{"compound": "interstitial N at the coincidence interface of C54 TiSi2(001) with Ru(0001)", "system": "interfacial solute concentration 1 atom per 0.79 nm², surface meshes matched 1:3, azimuthal rotation 29.9°, epitaxial strains in Ru of 2% and 1.4%, Miller indices for a < b < c", "method": "r2SCAN", "remark": "this method missed its lab check; an idealized interface, with no sites tried inside the Ru; the conductor would break within itself first", "ΔW_sep per solute atom (Rice-Wang), solute on the TiSi2 fracture surface, negative for embrittlement [eV]": -1.94, "change in work of separation per unit area, solute on the TiSi2 fracture surface [J/m2]": -0.40}
{"compound": "OH-terminated a-Al2O3 (7.2 groups/nm²) following O–H* + Mo[NC(CH3)3]2[N(CH3)2]2(g) → O–Mo[NC(CH3)3]2[N(CH3)2]* + HN(CH3)2(g)", "system": "reaction Mo(NtBu)2(NMe2)* + H2 → MoH(NtBu)(NHtBu)(NMe2)*, simulation cell cross-section 2.22 nm²", "method": "r2SCAN+rVV10", "remark": "not checked against measurements; one patch of a glass that a learned potential made; the precursor's own reaction is doubtful; the slab has a lower form", "energy barrier with respect to the adsorbed state [eV]": 1.65, "transition-state energy relative to the separated reactants [eV]": 1.56, "reaction energy from the separated reactants to the adsorbed products [eV]": -0.03}
{"compound": "α-MoO3(010)-supported Cu_4 cluster (bare support)", "system": "no reaction with the surface", "method": "HSE06+D3(BJ)//r2SCAN+rVV10", "remark": "the same calculation in r2SCAN+rVV10 missed its lab check; may include a change of the surface itself; the program warned about an electronic state", "energy of the heaped or upright form less the flat-lying form [eV]": -0.18}
{"compound": "Br⁻ production by DEA to gas-phase TaO2Br with TaO2 as the neutral fragment", "method": "PBE0-D3(BJ)//ωB97X-D3(BJ)", "remark": "not checked against measurements", "thermochemical threshold E_th(0 K) [eV]": 0.63}
{"compound": "gas-phase dissociative ionization e⁻ + SiCl2(OSiMe3) → SiCl2 + OSiMe3⁺ (rearranged) + 2 e⁻", "method": "PBE0-D3(BJ)//ωB97X-D3(BJ)", "remark": "not checked against measurements", "thermochemical threshold E_th(0 K) [eV]": 9.94}
{"compound": "SiH4 adsorbed on bare bixbyite Y2O3(111)", "system": "coverage 0.52 per nm², intact", "method": "ωB97M-V//r2SCAN+rVV10", "remark": "not checked against measurements", "adsorption energy, negative when adsorption is favourable [eV]": -0.81}
{"compound": "α-cristobalite SiO2(101) with 4.9 single silanols per nm²", "system": "reaction O-SiH2(NEt2)* + N2O → O-SiH(NEt2)(OH)* + N2 (oxidant's insertion; following O-H* + SiH2(NEt2)2 → O-SiH2(NEt2)* + HNEt2; the grafted Si is bonded to one O of the surface), 1.63 nm² cell", "method": "HSE06-D3(BJ)//r2SCAN+rVV10", "remark": "not checked against measurements", "reactant adsorption energy (negative if bound) [eV]": -0.23, "reaction energy with both reactants and products at infinite separation [eV]": -4.10, "reaction energy at the most stable site found, from separated reactants to separated products [eV]": -4.33, "reaction energy to the adsorbed product state, referenced to the separated reactants, before desorption [eV]": -4.31, "energy needed to release the adsorbed product into the gas phase [eV]": 0.20}
{"compound": "Ni substituting for Si at the coincidence interface of Pnma NiSi(010) with two sheets of graphene", "system": "substituting on the most open Si site, one antisite atom per 1.13 nm², matched at 4:21 surface cells, rotated by 12.6°, graphene strained by 2.4% and 1%", "method": "r2SCAN+rVV10", "remark": "not checked against measurements; an idealized interface, with no sites tried inside the graphene; the antisite atom relaxes over 1 Å off that site", "E_seg relative to a substitutional site in bulk NiSi (negative if bound) [eV]": -0.03}
{"compound": "free-standing (110) film of 8 cation layers cut from zinc blende (F-43m) AlN", "system": "Miller indices referred to a 4.4 × 4.4 × 4.4 Å cell, clean surface", "method": "HSE06 on r2SCAN+rVV10 geometries", "remark": "this method missed its lab check; the k-mesh can miss a band edge", "E_vac − E_VBM(bulk) averaged over both surfaces [eV]": 6.92}
{"compound": "lone copper adatom at a B step on Cu(111) whose edge has tantalum in every second site", "method": "transition-state theory on RPBE with r2SCAN+rVV10's prefactor", "remark": "the same calculation in r2SCAN+rVV10 missed its lab check on barriers; the adatom is metastable, as it's lower once it enters or rearranges the surface; the added element's arrangement is assumed; the prefactor is assumed, and may be tenfold off", "rate constant k(25 °C) per path for descent of the step by the exchange mechanism [s⁻¹]": 8.5e+10}
{"compound": "amorphous multicomponent oxide with In, Ga and Zn cations in a mole ratio of 1:1:2", "system": "O atom (bonded to 1 Ga and 2 Zn; 3.71 Å from the defect) at interstitial H (charge +1; as a hydroxyl; nearest metals Ga at 2.3 Å, Zn at 2.4 Å, Zn at 2.5 Å, Zn at 2.6 Å and In at 3.1 Å)", "method": "r2SCAN", "remark": "such values missed their lab check; a learned potential made the glass", "nuclear quadrupole coupling constant C_Q of ¹⁷O [MHz]": 5.14, "EFG tensor asymmetry": 0.50}
{"compound": "YCd3", "space_group": "Fm-3m, No. 225", "system": "r2SCAN-optimized geometry", "method": "HSE06", "product of bulk resistivity and electron mean free path, ρ₀λ, for constant mean free path [×10⁻¹⁶ Ω m²]": 15.4}
{"compound": "H-terminated Si(100)-(2×1) with one H per dimer atom", "system": "reaction Si-H* + SiMe3(NMe2) → Si-NMe2* + SiHMe3 (ligand's swap with surface hydrogen), periodic surface cell, 1.18 nm²", "method": "r2SCAN+rVV10", "remark": "not checked against measurements", "reactant adsorption energy (negative if bound) [eV]": -0.43, "reaction energy with both reactants and products at infinite separation [eV]": -0.03, "reaction energy to the adsorbed product state, referenced to the separated reactants, before desorption [eV]": -0.31, "energy needed to release the adsorbed product into the gas phase [eV]": 0.29}
{"compound": "AlSb", "space_group": "F-43m", "system": "Hf on Al's site", "method": "r2SCAN+rVV10 with HSE06 band edges + a polaron self-interaction correction", "remark": "a charge may not be stable; this method missed its lab check on levels", "zero-phonon line energy E_ZPL for capture of a hole by the defect with charge 0 [eV]": 1.11, "Franck-Condon shift d_FC for capture of a hole by a center of charge 0 [eV]": 0.07, "emission linewidth at 300 K for hole capture by the 0 charge state [eV]": 0.14}
{"compound": "P42/nmc tetragonal ZrO2 containing 3.12% strontium and 3.12% tungsten on the metal sites", "system": "fully relaxed, single Zr30SrWO64 SQS", "method": "r2SCAN+rVV10", "remark": "not checked against measurements", "Hill-averaged bulk modulus [GPa]": 174, "G_H [GPa]": 63}
{"compound": "an O vacancy with added Se near the interface of amorphous SiO2 on amorphous InGaZnO4 (model 2)", "system": "1.2 Å into the amorphous InGaZnO4 from interface 1", "method": "r2SCAN", "remark": "one site in one model; the defect moves or rebonds away from this site; a nearby site is lower; a lower structure may be missing; its depth differs with its charge; not checked against measurements", "binding energy of Se relative to a free Se atom (positive if bound), charge state +2 before and after binding [eV]": 2.34, "energy required to remove the Se atom to a free atom, with the Fermi level at the VBM of amorphous InGaZnO4 [eV]": 2.34, "Se binding energy with E_F at midgap of a-InGaZnO4 (free-atom reference, positive = bound) [eV]": 2.34}
{"compound": "gas-phase reaction La(NEt2)3 + NH3 → La(NH2)(NEt2)2 + HNEt2", "method": "CCSD(T)//PBE0-D3(BJ)", "remark": "not checked against measurements", "heat of reaction at 298 K (ΔH, negative if exothermic) [kJ/mol]": 8.2}
{"compound": "substitutional N at the O site in a-InGaZnO with In:Ga:Zn = 3:2:1", "system": "O site, pre-defect bonds 1.85/1.97 Å to Ga and 2.25/2.63 Å to In, E_F = E_C, vs. ½N2 and ½O2", "method": "HSE06 (relaxed in HSE06)", "remark": "a learned potential made the glass; not checked against measurements, and a related check on crystals missed; one site in one model", "E_f (q = +1) [eV]": 5.88, "E_f (q = 0) [eV]": 4.59}
{"compound": "+2 charged peroxide defect (self-trapped holes) in melt-quenched amorphous InGaZnO4 (3 K/ps)", "system": "on atoms up to a few Å from a valence-band-edge O atom initially bound to Ga at 1.80 Å and to Zn at 1.91 and 1.98 Å, Fermi energy at the conduction band edge, with respect to the perfect film", "method": "DD-PBE0", "remark": "a learned potential made the glass; not checked against measurements, and a related check on crystals missed; one site in one model", "E_f (q = +2) [eV]": 4.57}
{"compound": "individual Mn atom on the (110) surface of Mo", "method": "r2SCAN+rVV10", "remark": "this method missed its lab check on barriers", "activation energy for adatom hopping along the easiest direction [eV]": 0.270}
{"compound": "AlH(CH3)2 adsorbed on Al-terminated θ-CuAl2(001) precovered with 6.8 CH3 per nm²", "system": "1.46 nm² cell", "method": "rev-vdW-DF2", "remark": "the surface itself rearranges; the layer rearranges into a higher form than its reference, and a lower one may exist", "shortest bond from adsorbate Al to surface Al [Å]": 2.65, "shortest interfacial C–Al bond, adsorbate C to surface Al [Å]": 2.33, "shortest interfacial H–Al bond, adsorbate H to surface Al [Å]": 1.74, "longest Al–C bond in the adsorbed species [Å]": 2.06, "Al-H bond length of the adsorbed species [Å]": 1.71}
{"compound": "aluminum arsenide", "system": "arsenic-on-aluminum antisite, in the q = 0 charge state", "method": "r2SCAN", "remark": "such values missed their lab check", "As 3d E_B(defective) − E_B(pristine) in the initial-state picture for an atom 0.0 Å from the defect centre [eV]": 1.36, "As 3d BE(defective) − BE(pristine), initial state only, 3-atom mean for the lower-valued of 2 kinds of site at 2.6 Å from the defect centre [eV]": 0.17, "initial-state As 3d core-level binding energy shift relative to the pristine crystal for an atom 2.6 Å from the defect center (higher value of 2 inequivalent site types at that distance) [eV]": 0.25, "initial-state contribution to the As 3d XPS binding-energy shift from the pristine crystal, averaged over 3 atoms 4.7 Å from the defect centre [eV]": 0.02}
{"compound": "an extra Sr atom in organosilicate glass (SiCOH) with one methyl group to each Si", "system": "charge 0, mean over cells' lowest sites", "method": "DD-PBE0 on r2SCAN geometries", "remark": "not checked against measurements; the glass is a bond-switching model", "incorporation energy relative to an isolated Sr atom [eV]": -1.21}
{"compound": "gas-phase dissociative electron attachment e⁻ + Si(NEt2)(OMe)2 → Si(OMe)2 + NEt2⁻", "method": "r2SCAN-D4//ωB97X-D3(BJ)", "remark": "not checked against measurements", "thermochemical threshold E_th(0 K) [eV]": 1.35}
{"compound": "the reaction Ti(CH3CH(CH3)O)* → Ti* + CH3CH(CH3)O* on Si-terminated C54-TiSi2(111)", "method": "harmonic transition-state theory on optB88-vdW//rev-vdW-DF2", "remark": "the same calculation in rev-vdW-DF2 missed its lab check on barriers; no saddle was found on the path", "log10 of the rate constant of the forward reaction in s⁻¹ at 200 °C": 0.1, "log10 of the rate constant of the forward reaction in s⁻¹ at 300 °C": 2.4, "log10 of the rate constant of the forward reaction in s⁻¹ at 400 °C": 4.0, "base-10 logarithm of the per-site reverse rate constant in s⁻¹ at 300 °C and unit coverages": 11.3}
{"compound": "MoSi2", "space_group": "I4/mmm", "system": "free-standing 0.68 nm thick (110) film, 3 atomic layers, with 5.6 H atoms/nm² adsorbed in an ordered layer on the top face, 300 K, current along [1-1-1]", "method": "RPBE on rescaled r2SCAN geometries", "remark": "not checked against measurements", "ballistic electrical conductance per unit width with a rigid -0.2 eV shift of the Fermi level [G₀/nm]": 6.69, "ballistic electrical conductance per unit width with a rigid -0.1 eV shift of the Fermi level [G₀/nm]": 4.31, "ballistic electrical conductance per unit width with a rigid +0.1 eV shift of the Fermi level [G₀/nm]": 3.89, "ballistic electrical conductance per unit width with a rigid +0.2 eV shift of the Fermi level [G₀/nm]": 4.58}
{"compound": "dissociative ionization of gas-phase TeBr2 by electron impact to give TeBr⁺ + Br + 2e⁻", "method": "r2SCAN-D4//ωB97X-D3(BJ)", "remark": "not checked against measurements", "thermochemical threshold E_th(0 K) [eV]": 10.69}
{"compound": "cerium-doped Pca2_1 HfO2 (12.5% of cation sites) with the dopants filling neighbouring cation planes perpendicular to the polar c axis successively", "system": "unstrained Hf28Ce4O64 supercell", "method": "LDA", "remark": "not checked against measurements", "mean optical dielectric constant": 5.51}
{"compound": "bare monoclinic WO3(001)", "system": "etch step HCl(g) → Cl (on 1 W) + H (on 1 O) (HCl splitting its H-Cl bond, starting over W and O), 1.08 nm² cell", "method": "RPBE//r2SCAN+rVV10", "remark": "not checked against measurements", "reactant adsorption energy before reaction (negative means binding) [eV]": 0.07, "E(product) − E(separated reactants) [eV]": 0.27}
{"compound": "gas-phase dissociation IrMeF3⁺ → IrF3⁺ + CH3", "method": "ωB97M-V//ωB97X-D3(BJ)", "remark": "not checked against measurements; includes a large, rough spin-orbit shift; a ground state's spin is unsure", "D(0 K) [eV]": 3.30}
{"compound": "the gas-phase reaction ZnMe(OiPr) → ZnMe + OiPr", "method": "a collision-limit estimate on CCSD(T)//PBE0-D3(BJ)", "remark": "not checked against measurements", "upper-limit estimate of log10(k_∞ / s⁻¹) at T = 200 °C": -25.1, "upper-limit estimate of log10(k_∞ / s⁻¹) at T = 300 °C": -17.5, "upper-limit estimate of log10(k_∞ / s⁻¹) at T = 400 °C": -12.1}
{"compound": "Nb(110) substrate with a pseudomorphic Ag coating", "method": "r2SCAN+rVV10", "lower principal misfit strain (positive if stretched) (against its own fcc (111)) [%]": -6.7, "higher principal misfit strain (positive if stretched) (against its own fcc (111)) [%]": 14.3, "biaxial strain ε vs. bcc (110) at equal volume per atom (tensile > 0) [%]": 1.8}